Calculated properties

rev-vdW-DF2 predicts that Ru(acac)2 on Ru(10-15) (acac: acetylacetonate) has a net Bader charge of the adsorbate of -1.02 e, a ΔWF on adsorption, 1.69 nm² per adsorbate of -0.68 eV and a largest harmonic frequency of the adsorbed species of 3063 1/cm.
r2SCAN+rVV10 predicts that Mo(CO)6 adsorbed on bare Ge(100), with buckled dimers (p(2×2)) (coverage 0.78 per nm², intact) (remark: at best metastable, as a reacted form is lower in r2SCAN+rVV10) has a net Bader charge of the adsorbate of -0.09 e and a shift in the local vacuum level above the surface upon adsorption of -0.08 eV.
r2SCAN+rVV10 gives IF5 adsorbed on α-cristobalite SiO2(101) with 4.9 single silanols per nm² (coverage 0.61 per nm², intact) a net Bader charge of the adsorbate of -0.03 e and a shift in the local vacuum level above the surface upon adsorption of 0.28 eV.
rev-vdW-DF2 gives Mo(321) slab with adsorbed atomic Si a net Bader charge of the adsorbate of -0.41 e, a ΔWF on adsorption, 1.11 nm² per adsorbate of 0.10 eV and a largest harmonic frequency of the adsorbed species of 292 1/cm.
r2SCAN+rVV10 predicts that ZnEt2 adsorbed on fluorinated rutile TiO2(110), with 5.2 terminal F and 5.2 bridging F per nm² (adsorbed as the whole molecule, 0.87 per square nanometre) (remark: the program warned about an electronic state; the gap nearly closes, so it's sensitive to the cell and method; the surface is metastable, as it has a lower form; at best metastable, as a reacted form is lower in r2SCAN+rVV10) has a net Bader charge of the adsorbate of 0.88 e, a shift in the local vacuum level above the surface upon adsorption of -1.56 eV and an absolute net spin population of the adsorbate from Hirshfeld analysis of 0.98 μ_B.
rev-vdW-DF2 predicts that Rh(acac)(cod) adsorbed on Rh(111) precovered with 0.6 acac per nm² (1.57 nm² cell, acac: acetylacetonate, cod: 1,5-cyclooctadiene) has a net Bader charge of the adsorbate of -0.36 e, an adsorption-induced work function change of -0.95 eV and a largest harmonic frequency of the adsorbed species of 3049 1/cm.
r2SCAN+rVV10 gives SiH2 adsorbed on Ir(111)-(2×2)-O with 0.25 ML O in fcc hollows (adsorbed as the whole molecule, 0.98 per square nanometre) (remark: at best metastable, as a reacted form is lower in r2SCAN+rVV10; a bond of the surface opens) a net Bader charge of the adsorbate of 1.37 e and a work function change upon adsorption of -0.09 eV.
rev-vdW-DF2 gives CH2CCHC adsorbed on Co/Si-terminated CoSi(100) precovered with 13.7 Si per nm² (1.17 nm² cell) a net Bader charge of the adsorbate of -2.01 e, an adsorption-induced work function change of -0.21 eV and a largest harmonic frequency of the adsorbed species of 3113 1/cm.
rev-vdW-DF2 predicts that CF3C(O)CC(CF3)O adsorbed on Al-terminated θ-CuAl2(001) has a net Bader charge of the adsorbate of -3.27 e, a ΔWF on adsorption, 1.83 nm² per adsorbate of 0.74 eV and a largest harmonic frequency of the adsorbed species of 1550 1/cm.
rev-vdW-DF2 predicts that SiHBr on Si-terminated tetragonal WSi2(112) (remark: the surface itself rearranges) has a net Bader charge of the adsorbate of 0.03 e, a ΔWF on adsorption, 1.24 nm² per adsorbate of 0.18 eV and a largest harmonic frequency of the adsorbed species of 2119 1/cm.
r2SCAN+rVV10 predicts that O2/α-Al2O3(0001) (clean surface) (adsorbed as the whole molecule, 0.73 per square nanometre) has a net Bader charge of the adsorbate of -0.04 e, a shift in the local vacuum level above the surface upon adsorption of -0.26 eV and an absolute net spin population of the adsorbate from Hirshfeld analysis of 1.92 μ_B.
rev-vdW-DF2 gives Rh(CH3NC(CH3)NCH2) adsorbed on Al/Rh-terminated RhAl(110) a net Bader charge of the adsorbate of -1.49 e, a ΔWF on adsorption, 1.01 nm² per adsorbate of -1.30 eV and a largest harmonic frequency of the adsorbed species of 3060 1/cm.
rev-vdW-DF2 gives atomic Cl adsorbed on Si-terminated MnP-type RhSi(011) (axes b < a < c) precovered with 3.8 (Cp) per nm² (1.58 nm² cell) (remark: the layer rearranges into a higher form than its reference, and a lower one may exist; the search may have missed a lower arrangement of the layer) a net Bader charge of the adsorbate of -0.74 e, an adsorption-induced work function change of -0.12 eV and a largest harmonic frequency of the adsorbed species of 271 1/cm.
r2SCAN+rVV10 predicts that ZrCl4 adsorbed on bare CoSi2(111), ending in a Si-Co-Si trilayer (coverage 0.91 per nm², intact) (remark: at best metastable, as a reacted form is lower in r2SCAN+rVV10) has a net Bader charge of the adsorbate of -0.42 e and a work function change upon adsorption of 0.11 eV.
rev-vdW-DF2 predicts that dmap adsorbed on Cu(111) (dmap: 1-dimethylamino-2-propoxide) has a net Bader charge of the adsorbate of -0.54 e, a ΔWF on adsorption, 0.9 nm² per adsorbate of -1.37 eV and a largest harmonic frequency of the adsorbed species of 3015 1/cm.
r2SCAN+rVV10 gives HBr adsorbed on hydroxylated m-HfO2(001), 7.6 bridging OH nm⁻² (adsorbed as the whole molecule, 0.95 per square nanometre) (remark: at best metastable, as a reacted form is lower in r2SCAN+rVV10) a net Bader charge of the adsorbate of -0.02 e and a shift in the local vacuum level above the surface upon adsorption of 0.30 eV.
r2SCAN+rVV10 predicts that HfCp(NMe2)3 adsorbed on bare Co(0001) (adsorbed as the whole molecule, 0.68 per square nanometre) has a net Bader charge of the adsorbate of -0.06 e, a work function change upon adsorption of -1.61 eV and an absolute net spin population of the adsorbate from Hirshfeld analysis of 0.32 μ_B.
r2SCAN+rVV10 gives SiCl4 on a suspended single layer of MoSe2 (adsorbed as the whole molecule, 0.66 per square nanometre) a net Bader charge of the adsorbate of -0.01 e and a shift in the local vacuum level above the surface upon adsorption of -0.05 eV.
rev-vdW-DF2 predicts that MoO(NH3)Cl adsorbed on Mo/N-terminated β-Mo2N(001) has a net Bader charge of the adsorbate of -0.60 e, a ΔWF on adsorption, 1.08 nm² per adsorbate of -1.01 eV and a largest harmonic frequency of the adsorbed species of 3465 1/cm.
r2SCAN+rVV10 gives aniline adsorbed on bare MgO(100) (coverage 0.71 per nm², intact) a net Bader charge of the adsorbate of -0.04 e and a shift in the local vacuum level above the surface upon adsorption of -0.36 eV.
rev-vdW-DF2 gives Ti(C2H5)(CH3)Cl2 on the γ-TiAl(110) surface terminated by Al a net Bader charge of the adsorbate of -1.75 e, a ΔWF on adsorption, 1.37 nm² per adsorbate of -0.03 eV and a largest harmonic frequency of the adsorbed species of 3011 1/cm.
rev-vdW-DF2 gives adsorbed Ni(CH2CHCH2)(CH2CHCH) on Si-terminated NiSi2(111) a net Bader charge of the adsorbate of -1.86 e, a ΔWF on adsorption, 1.15 nm² per adsorbate of -0.64 eV and a largest harmonic frequency of the adsorbed species of 3091 1/cm.
r2SCAN+rVV10 predicts that Hf(MeCp)2Me(OMe) adsorbed on amorphous Si2N2O with 1.7 NH2, 3.4 OH and 3.4 NH per nm² (adsorbed as the whole molecule, 0.85 per square nanometre) (remark: one small patch, and a learned potential made the glass; the surface is metastable, as it has a lower form) has a net Bader charge of the adsorbate of 0.02 e and a shift in the local vacuum level above the surface upon adsorption of -0.42 eV.
rev-vdW-DF2 gives cyclo[CH2CH2CHCHCH] adsorbed on Si/Ti-terminated C54-TiSi2(131) (axes a < b < c) a net Bader charge of the adsorbate of -0.69 e, a ΔWF on adsorption, 1.11 nm² per adsorbate of -0.60 eV and a largest harmonic frequency of the adsorbed species of 3122 1/cm.